DFT results

amorphous indium gallium zinc oxide with an atomic ratio of In:Ga:Zn = 1:3:6, Zn atom (bonded to 4 O; 3.13 Å from the defect) at an O vacancy holding one H (charge +1; as H on metal; the missing O was bonded to 2 Ga and 1 Zn; nearest metals Ga at 1.8 Å, Ga at 1.8 Å, Zn at 2.6 Å, Zn at 3.2 Å and Ga at 3.4 Å) by LAK on r²SCAN geometries (remark: such values missed their lab check; a learned potential made the glass) => nuclear quadrupole coupling constant C_Q of ⁶⁷Zn -27.7 MHz
amorphous In-Ga-Zn oxide (In:Ga:Zn = 3:1:1), Zn atom (bonded to 4 O at 1.91 to 2.02 Å), defect-free, quenched sample 6 by r²SCAN with semicore states (remark: such values missed their lab check; a learned potential made the glass) => nuclear quadrupole coupling constant C_Q of ⁶⁷Zn 16.5 MHz
non-crystalline Ga-Zn oxide of metal composition Ga:Zn = 1:5, Zn atom (bonded to 4 O; 2.43 Å from the defect) at interstitial H (charge -1; as a hydroxyl; nearest metals Zn at 2.4 Å, Zn at 2.6 Å, Zn at 2.7 Å, Zn at 2.7 Å and Zn at 2.7 Å) by LAK on r²SCAN geometries (remark: such values missed their lab check; a learned potential made the glass; metals trap two of the electrons, and in HSE06 such forms are almost never as stable as charge +1; includes a lasting rearrangement of the glass) => nuclear quadrupole coupling constant C_Q of ⁶⁷Zn -19.0 MHz
amorphous In-Zn oxide (In:Zn = 1:3), Zn atom (bonded to 4 O; 3.46 Å from the defect) at an O vacancy with one H 2.1 Å away (charge -1; as H on metal; the missing O was bonded to 2 In and 2 Zn; the metals nearest to the vacant site are Zn at 1.7 Å, In at 2.0 Å, Zn at 2.3 Å, In at 2.6 Å and Zn at 2.6 Å) by HSE06 on r²SCAN geometries (remark: such values missed their lab check; a learned potential made the glass; it may ionize in a larger cell; metals trap two of the electrons, and in HSE06 such forms are almost never as stable as charge +1) => nuclear quadrupole coupling constant C_Q of ⁶⁷Zn 20.7 MHz
non-crystalline Ga-Zn oxide of metal composition Ga:Zn = 1:2, Zn atom (bonded to 4 O at 1.93 to 1.96 Å), defect-free, quenched sample 7 by LAK on r²SCAN geometries (remark: such values missed their lab check; a learned potential made the glass) => nuclear quadrupole coupling constant C_Q of ⁶⁷Zn 8.8 MHz
non-crystalline Ga-Zn oxide of metal composition Ga:Zn = 1:1, Zn atom (bonded to 3 O; to 4 O without the defect; 2.38 Å from the defect) at an O vacancy (charge +2; the missing O was bonded to 1 Ga and 2 Zn; nearest metals Ga at 2.3 Å, Zn at 2.4 Å, Zn at 2.9 Å, Ga at 2.9 Å and Ga at 3.1 Å) by r2SCAN (remark: such values missed their lab check; a learned potential made the glass) => nuclear quadrupole coupling constant C_Q of ⁶⁷Zn 55.3 MHz, EFG tensor asymmetry 0.31
amorphous InGaZnO4 (cooled at 3 K/ps), Zn atom (with a share of the trapped electrons; neighbours O at 1.94, 2.08 and 2.32 Å; H at 1.75 Å; nearest metal Ga at 2.53 Å; 1.33 Å from the defect) at an O vacancy holding one H (charge -1; as H on metal; the missing O was bonded to 1 In, 1 Ga and 2 Zn; nearest metals Zn at 1.3 Å, Ga at 1.9 Å, Zn at 1.9 Å, In at 2.6 Å and Ga at 3.2 Å) by LAK on r²SCAN geometries (remark: such values missed their lab check; a learned potential made the glass; it may ionize in a larger cell; metals trap two of the electrons, and in HSE06 such forms are almost never as stable as charge +1) => nuclear quadrupole coupling constant C_Q of ⁶⁷Zn -24.0 MHz, EFG tensor asymmetry 0.34
amorphous indium gallium zinc oxide with an atomic ratio of In:Ga:Zn = 1:1:4, Zn atom (bonded to 3 O; to 4 O without the defect; 1.66 Å from the defect) at an O vacancy (charge 0; the missing O was bonded to 4 Zn; nearest metals Zn at 1.6 Å, Zn at 1.7 Å, Zn at 1.8 Å, Zn at 1.8 Å and Ga at 3.5 Å) by r2SCAN (remark: such values missed their lab check; a learned potential made the glass; the sign means little, as η is near 1) => nuclear quadrupole coupling constant C_Q of ⁶⁷Zn 11.3 MHz, EFG tensor asymmetry 0.94
amorphous indium gallium zinc oxide with an atomic ratio of In:Ga:Zn = 3:2:1, Zn atom (bonded to 3 O and 1 H; to 4 O without the defect; 1.81 Å from the defect) at an O vacancy holding one H (charge -1; as H on metal; the missing O was bonded to 2 In, 1 Ga and 1 Zn; nearest metals Zn at 1.8 Å, Ga at 2.0 Å, In at 2.2 Å, In at 2.6 Å and In at 3.3 Å) by LAK on r²SCAN geometries (remark: such values missed their lab check; a learned potential made the glass; it may ionize in a larger cell; metals trap two of the electrons, and in HSE06 such forms are almost never as stable as charge +1; includes a lasting rearrangement of the glass) => nuclear quadrupole coupling constant C_Q of ⁶⁷Zn 30.0 MHz
amorphous indium gallium zinc oxide with an atomic ratio of In:Ga:Zn = 4:2:3, Zn atom (bonded to 5 O; to 4 O without the defect; 2.70 Å from the defect) at interstitial H (charge -1; as H on metal; nearest metals Zn at 1.6 Å, In at 2.0 Å, Zn at 2.7 Å, Zn at 2.8 Å and Zn at 3.1 Å) by HSE06 on r²SCAN geometries (remark: such values missed their lab check; a learned potential made the glass; usually not the lowest form at this charge; includes a lasting rearrangement of the glass) => nuclear quadrupole coupling constant C_Q of ⁶⁷Zn 20.0 MHz
amorphous indium gallium zinc oxide with an atomic ratio of In:Ga:Zn = 2:1:3, Zn atom (bonded to 4 O; 3.02 Å from the defect) at interstitial H (charge +1; as a hydroxyl; nearest metals Zn at 2.4 Å, In at 2.7 Å, In at 2.7 Å, Zn at 2.9 Å and Zn at 3.0 Å) by r2SCAN (remark: such values missed their lab check; a learned potential made the glass) => nuclear quadrupole coupling constant C_Q of ⁶⁷Zn 32.0 MHz, EFG tensor asymmetry 0.57
non-crystalline In-Zn oxide of metal composition In:Zn = 5:1, Zn atom (bonded to 5 O; 2.87 Å from the defect) at an O vacancy (charge +2; the missing O was bonded to 3 In; nearest metals In at 2.2 Å, In at 2.4 Å, In at 2.7 Å, Zn at 2.9 Å and In at 3.4 Å) by r2SCAN (remark: such values missed their lab check; a learned potential made the glass) => nuclear quadrupole coupling constant C_Q of ⁶⁷Zn 12.4 MHz, EFG tensor asymmetry 0.53
amorphous In-Zn oxide (In:Zn = 2:1), Zn atom (neighbours O at 1.89, 1.96 and 1.97 Å; H at 1.73 Å; nearest metal In at 2.98 Å; 1.73 Å from the defect) at interstitial H (charge -1; as H on metal; nearest metals Zn at 1.7 Å, In at 2.1 Å, In at 2.2 Å, In at 3.0 Å and In at 3.0 Å) by LAK on r²SCAN geometries (remark: such values missed their lab check; a learned potential made the glass; usually not the lowest form at this charge) => nuclear quadrupole coupling constant C_Q of ⁶⁷Zn 20.8 MHz, EFG tensor asymmetry 0.48
amorphous indium gallium zinc oxide with an atomic ratio of In:Ga:Zn = 4:1:1, Zn atom (bonded to 4 O; 3.20 Å from the defect) at interstitial H (charge +1; as a hydroxyl; nearest metals Ga at 2.3 Å, Ga at 2.6 Å, In at 2.7 Å, Zn at 3.2 Å and In at 3.2 Å) by HSE06 on r²SCAN geometries (remark: such values missed their lab check; a learned potential made the glass; the sign means little, as η is near 1) => nuclear quadrupole coupling constant C_Q of ⁶⁷Zn -17.9 MHz
amorphous Ga-Zn oxide (Ga:Zn = 5:1), Zn atom (bonded to 4 O and 1 H; to 5 O without the defect; 2.03 Å from the defect) at an O vacancy holding one H (charge +1; as H on metal; the missing O was bonded to 2 Ga and 1 Zn; nearest metals Ga at 1.7 Å, Zn at 2.0 Å, Ga at 2.5 Å, Ga at 2.8 Å and Ga at 3.2 Å) by LAK on r²SCAN geometries (remark: such values missed their lab check; a learned potential made the glass) => nuclear quadrupole coupling constant C_Q of ⁶⁷Zn 22.5 MHz
amorphous indium gallium zinc oxide with an atomic ratio of In:Ga:Zn = 5:1:3, Zn atom (bonded to 4 O; 3.54 Å from the defect) at an O vacancy holding one H (charge +1; as H on metal; the missing O was bonded to 2 In and 2 Zn; nearest metals Zn at 1.9 Å, Zn at 2.0 Å, In at 2.2 Å, In at 2.4 Å and Ga at 3.3 Å) by LAK on r²SCAN geometries (remark: such values missed their lab check; a learned potential made the glass) => nuclear quadrupole coupling constant C_Q of ⁶⁷Zn 18.0 MHz